Compound  Symmetry  Case  Theory  Remark  Result
HfO2 in the monoclinic P21/c phase with cation-site fractions of 6.25% Al and 3.12% Ti and a compensating O-site vacancy fraction of 1.56%  -  zero stress, one Hf29Al2TiO63 special quasirandom structure (SQS)  r2SCAN+rVV10  -  effective coordination number of Al 5.2; mean bond length of Al 1.923 Å; effective coordination number of Hf 6.5; mean bond length of Hf 2.115 Å; effective coordination number of Ti 5.1; mean bond length of Ti 1.960 Å
LuSi (lutetium monosilicide)  No. 63  hop of a host Si atom into an adjacent Si vacancy, 4.13 Å hop along (-1, 0, 0) in fractional coordinates  LAK + a wind-force scattering model  the same calculation in r2SCAN missed its lab check; its sign is often wrong in transition metals  electron-wind coefficient K, the wind's effective charge times the resistivity (negative if pushed along the electron flow) (current along the jump) -226 μΩ cm
reaction Al(acac)(CH3)* → Al(acac)* + CH3* on Rh(211)  -  acac: acetylacetonate  r2SCAN+rVV10//rev-vdW-DF2  the same calculation in rev-vdW-DF2 missed its lab check; the slab's lower magnetic state isn't used  activation barrier from the adsorbed reactant 0.10 eV
InGaZnO4 (indium gallium zinc oxide)  No. 10  Al–N defect pair (Al(Ga)–N(O)), Ga and Zn ordered in rows, charge +2, spin 1/2, on the O site with 2 Ga and 2 Zn at a mean 1.99 Å, about Cs symmetry, nucleus: O with 2 Ga at 1.87 to 2.17 Å and 2 Zn at 1.97 to 2.00 Å, 3.29 Å from the atom with the most spin, mean of 2 alike  HSE  -  isotropic ¹⁷O hyperfine coupling a -3.16 MHz; axial ¹⁷O hyperfine coupling b (A∥ = a + 2b) -2.33 MHz; quadrupole coupling eQVzz/h of ¹⁷O -2.57 MHz; field-gradient asymmetry η 0.88; net spin on the atom (in its Voronoi cell) 0.012 electrons; net p spin on the atom (in its PAW sphere) 0.011 electrons
monoclinic ZrO2  P21/c  N on O's site next to interstitial H, charge +2, at a 3-fold site of O, C1 symmetry, local vibrational mode: the highest of 3, mainly a stretch of N-H  r²SCAN  -  harmonic wavenumber 3391 cm-1; harmonic wavenumber (D in place of the defect's H) 2477 cm-1; harmonic wavenumber (¹⁵N in place of ¹⁴N at the defect's N) 3383 cm-1
SiH2CH3 adsorbed on Ru(0001)  -  -  r2SCAN+rVV10//rev-vdW-DF2  the same calculation in rev-vdW-DF2 missed its lab check; a bond is so stretched that an adsorbate may be little more than its pieces  formation energy (against CH4(g), SiH4(g) and H2(g)) -2.90 eV
CuAl2 (copper dialuminide)  No. 140  Si at the Cu position (Si(Cu))  PBEsol + defect scattering theory  not checked against measurements  residual resistivity in the dilute limit (averaged over directions) 2.79 μΩ cm per at.%
the gas-phase ion-pair formation e⁻ + Si(OMe)3(OEt) → Si(OMe)3⁺ + OEt⁻ + e⁻  -  -  B2GP-PLYP-D3(BJ)//ωB97X-D3(BJ)  not checked against measurements  thermochemical threshold energy at 0 K 9.68 eV
MoI/t-MoSi2(112) (Si-terminated)  -  -  optB88-vdW//rev-vdW-DF2  the same calculation in rev-vdW-DF2 missed its lab check  formation energy (against Mo(s), HI(g) and H2(g)) -1.67 eV
interstitial H in a TiN(001)/a-Ta2O5/TiN(001) stack with an excess of 5.2 O per nm²  -  interface 2, 10.4 Å from the electrode's outer plane, in the amorphous Ta2O5 film, 8.6×10¹³ /cm²  LAK  one site in one model  charge state at the electrode's Fermi level 1 e; number of Bader electrons that the electrode gains from the defect 0.29; Bader charge of the H atom 0.61 e
dissociative electron attachment to gas-phase FSO3H yielding O⁻ and HOSFO  -  parent molecule: fluorosulfonic acid  r2SCAN-D4//ωB97X-D3(BJ)  not checked against measurements  thermochemical threshold energy at 0 K 2.96 eV
(NH2 + H)/AlN(10-10) at full coverage (one NH2 atop each surface Al, one H atop each surface N)  -  band of the C-H stretch of CH3 bonded to N (the 3rd highest in wavenumber of 3 such; 2 modes per cell) at the reacting site after the step N-H* + Hf(NEtMe)4 → N-Hf(NEtMe)3* + HNEtMe, cell covering 0.9 square nanometres  GGA-PBEsol  the product may have lower forms  mean length of the stretching bonds 1.117 Å
amorphous In-Ga-Zn oxide (In:Ga:Zn = 10:1:1)  -  O atom (bonded to 4 In; 3.33 Å from the defect) at an O vacancy (charge +2; the missing O was bonded to 2 In, 1 Ga and 1 Zn; nearest metals Zn at 1.9 Å, In at 2.3 Å, In at 2.5 Å, Ga at 2.5 Å and Ga at 3.6 Å)  HSE06 on r2SCAN geometries  such values missed their lab check; a learned potential made the glass  quadrupole coupling C_Q of ¹⁷O 2.55 MHz
In-Ga-Zn oxide (amorphous, 3:1:1 metal atomic ratio)  -  In atom (bonded to 6 O; 2.50 Å from the defect) at an O vacancy holding two H (charge +2; as one H on metal and a hydroxyl; the missing O was bonded to 3 In; nearest metals In at 1.8 Å, In at 2.5 Å, In at 2.7 Å, Zn at 3.3 Å and In at 3.5 Å)  HSE06 on r2SCAN geometries  such values missed their lab check, which had only other elements; a learned potential made the glass  quadrupole coupling C_Q of ¹¹⁵In -316 MHz
CH3OH* + Cl* -> CH3O* + HCl* on Mo (110)  -  -  rev-vdW-DF2  this method missed its lab check; probably too high; no saddle, and the path may rise further  energy of the proposed path's top above the separately adsorbed reactants 1.28 eV
zinc blende gallium monoarsenide  -  H–H defect pair (H(i)–H(i)), charge 0, Cs but nearly D2d symmetry, local vibrational mode: the 2nd highest of 4, mainly a rattling of the whole H2 molecule  RPBE at r2SCAN's lattice  -  harmonic wavenumber (64-site cell, one k-point) 706 cm-1
Ni2Si  Pnma  0.2 at.% excess Ni  RPBE + dilute-defect thermodynamics  the same calculation in r2SCAN missed its lab check on diffusion in compounds  effective activation energy at 300 °C of diffusion by the Ni vacancy, formation plus migration (along a) 2.24 eV; effective activation energy at 300 °C of diffusion by the Si antisite-vacancy pair, formation plus migration (along a) 5.13 eV; effective activation energy at 300 °C of diffusion by the Ni interstitial, formation plus migration (along a) 3.01 eV; effective activation energy at 300 °C of diffusion by the Si interstitial, formation plus migration (along a) 5.17 eV
4H-SiC  P63mc  O on C's site next to a vacancy of Si, 4H polytype, charge +1, spin 3/2, on the hexagonal site of C and the quasi-cubic site of Si, about Cs symmetry, nucleus: Si with 4 C at 1.83 to 1.89 Å, 1.83 Å from the atom with the most spin, mean of 2 alike  PBEsol on HSE06 geometries  a state with opposed spins is lower; not HSE06's ground state  net spin on the atom (in its Voronoi cell) 0.014 electrons
amorphous In-Zn oxide (In:Zn = 2:1)  -  In atom (neighbours O at 2.07, 2.07, 2.11, 2.16 and 2.36 Å; nearest metal Zn at 3.11 Å; 2.34 Å from the defect) at an O vacancy (charge +2; the missing O was bonded to 4 In; nearest metals In at 2.0 Å, In at 2.1 Å, In at 2.3 Å, In at 2.6 Å and In at 3.4 Å)  r²SCAN  not checked against measurements; a learned potential made the glass; without the cell's charged background, about 0.2 eV higher per unit of positive charge; with the core hole its sign may differ  initial-state In 1s binding-energy shift (relative to its element's mean in the defect-free film) 0.25 eV; initial-state In 1s binding-energy shift (relative to the same atom without the defect) 0.49 eV
N out-diffusion at the Ir(111) surface  -  5.2 nitrogen adatoms per square nanometer (3 per cell), all left on the surface but the most weakly bound, which reaches its best buried site no deeper than 2.15 Å from its best site 2.15 to 4.3 Å down  r2SCAN+rVV10 + harmonic transition-state theory on rescaled rev-vdW-DF2 geometries and vibrations  not checked against measurements  log10 of the rate constant in s⁻¹ (200 °C) -10.4; log10 of the rate constant in s⁻¹ (300 °C) -6.3; log10 of the rate constant in s⁻¹ (400 °C) -3.4
I4/mmm Pt2Si(112) with one adsorbed N atom per cell  -  simulation cell covering 137 Å² of surface  PBEsol + spin-orbit coupling + Boltzmann transport  the same calculation in r2SCAN missed its lab check on pure metals  diffuseness 1 - p of electron scattering (share of drift momentum lost, 0 if specular) 0.870; added resistivity times thickness per surface of a thick film (averaged over current directions) 27.10 μΩ cm nm; added resistivity times thickness per surface of a thick film (current along [11-1]) 22.34 μΩ cm nm; added resistivity times thickness per surface of a thick film (current along [1-10]) 31.87 μΩ cm nm; diffuse-scattering cross-section per defect 7.8 Å²; rise in resistivity times thickness over the clean surface's, scaled to one defect per nm² 2.43 μΩ cm nm
the gas-phase reaction W(NtBu)2(NMe2)2 + H2O → W(NtBu)2(NMe2)(OH) + HNMe2  -  -  r2SCAN-D4//PBE0-D3(BJ)  not checked against measurements  reaction enthalpy at 298 K -18.2 kJ/mol
gaseous CH2FCHF⁻  -  singlet, in loosely held pieces, anion of: 1,2-difluoroethyl radical  ωB97X-D3(BJ)  -  zero-point energy 1.196 eV; lowest harmonic wavenumber 88 cm-1; highest harmonic wavenumber 3222 cm-1
the aqueous cleavage of the Si-N bond of SiF3-NHSiH3 (a cluster model of silicon nitride) by water (helped by HF)  -  3 further explicit waters, etchant at 1 mol/L, associative path  ωB97M-V/SMD//B3LYP-D4  this method missed its lab check; in ωB97M-V/SMD it lies below a neighboring minimum, so is no barrier from that side; the vibrations don't confirm a saddle  Gibbs energy of the first transition state relative to the separated reactants (Si-O forms, 25 °C) 29.5 kJ/mol